{"formula": "iridium aluminum silicide IrAl6Si2", "sg": "P31m", "xc": "r2SCAN", "lattice parameter a [Å]": 6.646, "c-axis length [Å]": 3.754}
{"formula": "ScAgCuIn intermetallic", "sg": "F-43m", "xc": "PBEsol", "lattice parameter a [Å]": 6.513}
{"formula": "Ba3Al5", "sg": "P63/mmc", "case": "Ga substituting for Al (3-fold site), 1 in 20", "xc": "r2SCAN", "lattice parameter a [Å]": 6.014, "c-axis length [Å]": 14.90, "average distance from the impurity site to the 3 nearest atoms [Å]": 2.701, "volumetric strain based on volume per atom [%]": -0.479}
{"formula": "Ba3Fe2O5Te", "sg": "P4/mmm", "xc": "r2SCAN", "remark": "not the ground state", "lattice parameter a [Å]": 4.062, "c-axis length [Å]": 12.09}
{"formula": "W4Mo5 intermetallic", "sg": "I4/mmm", "xc": "r2SCAN", "lattice parameter a [Å]": 9.471, "c-axis length [Å]": 3.162, "mass density [g/cc]": 14.23, "mean nearest-neighbour distance [Å]": 2.735, "shortest interatomic distance [Å]": 2.735}
{"formula": "melilite-type Ba2FeGe2O7", "case": "Ga_Ge defect, 1 in 8", "xc": "r2SCAN", "lattice parameter a [Å]": 8.447, "c-axis length [Å]": 5.532, "average distance from the impurity site to the 4 nearest atoms [Å]": 1.849, "volumetric strain based on volume per atom [%]": -0.594}
{"formula": "palladium telluride Pd2Te3", "sg": "P-3m1", "xc": "r2SCAN", "lattice parameter a [Å]": 4.114, "c-axis length [Å]": 16.14}
{"formula": "Ba2Bi2O2Te3", "sg": "C2/m", "xc": "r2SCAN", "lattice parameter a [Å]": 14.70, "unit cell dimension b [Å]": 4.406, "c-axis length [Å]": 10.09, "mass density [g/cc]": 6.634, "mean nearest-neighbour distance [Å]": 2.569, "β angle of the conventional unit cell [degrees]": 122.0}
{"formula": "Zr3Pd2Zn intermetallic", "sg": "P4mm", "xc": "r2SCAN", "lattice parameter a [Å]": 3.296, "c-axis length [Å]": 10.21}
{"formula": "GeIn2O6Zn", "sg": "R3", "xc": "r2SCAN", "lattice parameter a [Å]": 5.273, "c-axis length [Å]": 13.93}
{"formula": "lautite (CuAsS)", "sg": "Pnma", "case": "N substituting for S, 1 in 8", "xc": "r2SCAN", "lattice parameter a [Å]": 11.18, "unit cell dimension b [Å]": 3.733, "c-axis length [Å]": 5.337, "average distance from the impurity site to the 4 nearest atoms [Å]": 1.927, "volumetric strain based on volume per atom [%]": -3.666}
{"formula": "AuIn2", "sg": "Fm-3m", "case": "Ti substituting for In, 25% Ti", "xc": "r2SCAN", "lattice parameter a [Å]": 6.429, "average distance from the impurity site to the 4 nearest atoms [Å]": 2.725, "volumetric strain based on volume per atom [%]": -6.272}
{"formula": "CSi", "sg": "P3m1", "case": "Se_C defect (site 5 of 5), 1 in 20", "xc": "r2SCAN", "lattice parameter a [Å]": 3.112, "c-axis length [Å]": 12.75, "average distance from the impurity site to the 4 nearest atoms [Å]": 2.314, "volumetric strain based on volume per atom [%]": 3.623}
{"formula": "potassium lithium palladium chloride KLiPdCl6", "sg": "P312", "xc": "r2SCAN", "lattice parameter a [Å]": 6.326, "c-axis length [Å]": 6.947}
{"formula": "scandium iridium chromium oxide Sc2IrCrO8", "sg": "Cmmm", "case": "Cl_O defect (next to 1 Cr and 2 Sc), 6.25% Cl", "xc": "r2SCAN", "lattice parameter a [Å]": 6.689, "unit cell dimension b [Å]": 6.616, "c-axis length [Å]": 6.241, "average distance from the impurity site to the 3 nearest atoms [Å]": 2.364, "volumetric strain based on volume per atom [%]": 4.007}
{"formula": "copper zinc tin sulfide Cu2ZnSnS4", "sg": "P-42c", "case": "In_Sn defect, 1 in 4", "xc": "r2SCAN", "lattice parameter a [Å]": 5.399, "c-axis length [Å]": 10.88, "average distance from the impurity site to the 4 nearest atoms [Å]": 2.469, "volumetric strain based on volume per atom [%]": -0.038}
{"formula": "hafnium tantalum tungsten carbide HfTa2WC4", "sg": "R3m", "case": "vanadium dopant on a hafnium site (site 1 of 2), 16.7% V", "xc": "r2SCAN", "lattice parameter a [Å]": 3.156, "c-axis length [Å]": 61.82, "average distance from the impurity site to the 6 nearest atoms [Å]": 2.230, "volumetric strain based on volume per atom [%]": -0.738}
{"formula": "ZrCu5 intermetallic", "sg": "P6/mmm", "case": "Hf_Zr defect, 1 in 6", "xc": "r2SCAN", "lattice parameter a [Å]": 4.813, "c-axis length [Å]": 4.070, "average distance from the impurity site to the 6 nearest atoms [Å]": 2.760, "volumetric strain based on volume per atom [%]": -0.263}
{"formula": "barium platinum silicide Ba2PtSi", "sg": "Amm2", "case": "Rb_Ba defect (next to 6 Ba, 3 Pt and 4 Si), 1 in 16", "xc": "r2SCAN", "lattice parameter a [Å]": 4.514, "unit cell dimension b [Å]": 5.148, "c-axis length [Å]": 10.86, "average distance from the impurity site to the 13 nearest atoms [Å]": 3.775, "volumetric strain based on volume per atom [%]": 0.444}
{"formula": "Cu3SbSe4", "sg": "Pmn21", "xc": "r2SCAN", "lattice parameter a [Å]": 7.968, "unit cell dimension b [Å]": 6.886, "c-axis length [Å]": 6.595}
{"formula": "Bi3InS6", "sg": "Cmc21", "case": "Se substituting for S (site 1 of 4), 1 in 24", "xc": "r2SCAN", "lattice parameter a [Å]": 11.15, "unit cell dimension b [Å]": 13.86, "c-axis length [Å]": 6.713, "mean dopant–nearest-neighbour distance [Å]": 2.540, "volumetric strain based on volume per atom [%]": 1.173}
{"formula": "IrBiSb", "sg": "P-1", "xc": "HSE06", "lattice parameter a [Å]": 6.680, "unit cell dimension b [Å]": 6.758, "c-axis length [Å]": 6.834}
{"formula": "Si4C", "sg": "Imm2", "xc": "r2SCAN", "lattice parameter a [Å]": 3.501, "unit cell dimension b [Å]": 17.64, "c-axis length [Å]": 5.045}
{"formula": "barium lanthanum tantalum oxide Ba2LaTaO6", "sg": "R-3", "case": "Eu_La defect, 1 in 4", "xc": "PBEsol", "lattice parameter a [Å]": 6.088, "c-axis length [Å]": 14.65, "average distance from the impurity site to the 6 nearest atoms [Å]": 2.298, "volumetric strain based on volume per atom [%]": -1.193}
{"formula": "Ti2CrCo", "sg": "Fm-3m", "case": "Zr substituting for Ti, 1 in 16", "xc": "r2SCAN", "remark": "doubtful", "lattice parameter a [Å]": 6.061, "average distance from the impurity site to the 8 nearest atoms [Å]": 2.669, "volumetric strain based on volume per atom [%]": 1.877}
{"formula": "molybdenum phosphide MoP", "sg": "P3m1", "case": "Lu_Mo defect, 1 in 18", "xc": "r2SCAN", "lattice parameter a [Å]": 3.259, "c-axis length [Å]": 3.195, "average distance from the impurity site to the 6 nearest atoms [Å]": 2.567, "volumetric strain based on volume per atom [%]": 1.907}
{"formula": "Au13In3 intermetallic", "sg": "P-6m2", "case": "Ga_In defect (site 1 of 2), 1 in 6", "xc": "r2SCAN", "lattice parameter a [Å]": 5.903, "c-axis length [Å]": 9.561, "average distance from the impurity site to the 12 nearest atoms [Å]": 2.915, "volumetric strain based on volume per atom [%]": -0.837}
{"formula": "hafnium zirconium titanium selenide Hf3ZrTiSe10", "case": "sheet", "xc": "r2SCAN", "lattice parameter a [Å]": 3.747, "unit cell dimension b [Å]": 16.31, "vertical distance between the top and bottom atoms [Å]": 3.170}
{"formula": "magnesium copper phosphide MgCuP", "sg": "P6_3/mmc", "case": "Ga_Mg defect, 12.5% Ga", "xc": "r2SCAN", "lattice parameter a [Å]": 3.887, "c-axis length [Å]": 7.229, "average distance from the impurity site to the 12 nearest atoms [Å]": 2.915, "volumetric strain based on volume per atom [%]": 1.931}
{"formula": "Mn2FeSn3", "sg": "Cmmm", "xc": "r2SCAN", "lattice parameter a [Å]": 5.507, "unit cell dimension b [Å]": 9.305, "c-axis length [Å]": 4.558}
{"formula": "ordered In0.25Al0.75Te", "sg": "P6_3mc", "xc": "r²SCAN+D3(BJ)", "lattice parameter a [Å]": 4.131, "c-axis length [Å]": 35.01}
{"formula": "As4Ga2In3P", "sg": "Cm", "xc": "HSE06", "lattice parameter a [Å]": 13.81, "unit cell dimension b [Å]": 4.166, "c-axis length [Å]": 10.21, "mass density [g/cc]": 5.285, "mean nearest-neighbour distance [Å]": 2.482, "β angle of the conventional unit cell [degrees]": 119.4}